Formula; Space group; System; Method; Remark; Maximum zone-center phonon frequency (no LO-TO splitting) [1/cm]
ordered AlSb₀.₆As₀.₄; #8; -; MACE-MPA-0 (machine-learned potential); without LO-TO splitting; 312
ZrSn₃O₈; #47; -; PET-OMAD-S (machine-learned potential); without LO-TO splitting; 743
ZrTi₂Te₆; #162; -; rVV10; without LO-TO splitting; 234
DyIrSi₃; #107; -; r2SCAN meta-GGA; without LO-TO splitting; 417
BaCF; C2/m; +2.4% biaxial strain in the (001) plane; r2SCAN meta-GGA; without LO-TO splitting; 1903
ordered Ba₀.₅Sr₀.₅NbO₃; #225; at 10 GPa; HSE06 hybrid DFT; without LO-TO splitting; 799
Ti₂PtNiGe₂; #160; +1% uniaxial strain along [0001]; r2SCAN meta-GGA; without LO-TO splitting; 295
LiAgGa₂Te₄; #82; +3.6% uniaxial strain along [110], other dimensions held; PET-OMat-S (machine-learned potential); without LO-TO splitting; 277
Si₂CSn; #42; -3% biaxial strain in the (010) plane; PET-OMAD-S (machine-learned potential); without LO-TO splitting; 707
ordered Cd₀.₇₅Zn₀.₂₅Se; #215; -; DFT (PBEsol); without LO-TO splitting; 195
Cs3Li3Sb2; R-3m; -; DFT (PBEsol); without LO-TO splitting; 446
RbLiHgF₆; #149; on the lattice of KLiHgF6; HSE06 hybrid DFT; without LO-TO splitting; 476